{"formula": "the reaction cyclo[C(CH2CH3)CH2CHCHCHCH]* → PhEt* + H* on Ru(0001)", "case": "PhEt: ethylbenzene", "xc": "harmonic transition-state theory on r2SCAN+rVV10//rev-vdW-DF2", "remark": "the same calculation in rev-vdW-DF2 missed its lab check on barriers", "log10 of the forward rate constant in s⁻¹ (200 °C)": 9.3, "log10 of the forward rate constant in s⁻¹ (300 °C)": 10.1, "log10 of the forward rate constant in s⁻¹ (400 °C)": 10.7, "log10 of the backward rate constant in s⁻¹ (300 °C, per site at unit coverages)": 2.1}
{"formula": "reaction MoHCp2* → MoH(Cp)* + (Cp)* on Mo(321)", "xc": "harmonic transition-state theory on RPBE//rev-vdW-DF2", "log10 of the forward rate constant in s⁻¹ (200 °C)": 11.1, "log10 of the forward rate constant in s⁻¹ (300 °C)": 11.4, "log10 of the forward rate constant in s⁻¹ (400 °C)": 11.7, "log10 of the backward rate constant in s⁻¹ (300 °C, per site at unit coverages)": 4.0}
{"formula": "bond scission of adsorbed CH2C(O)CHCHCHC that gives CH2C(O)CCHCHC* and H* on rhodium (211)", "xc": "harmonic transition-state theory on RPBE//rev-vdW-DF2", "log10 of the forward rate constant in s⁻¹ (200 °C)": 4.9, "log10 of the forward rate constant in s⁻¹ (300 °C)": 6.4, "log10 of the forward rate constant in s⁻¹ (400 °C)": 7.5, "log10 of the backward rate constant in s⁻¹ (300 °C, per site at unit coverages)": 4.8}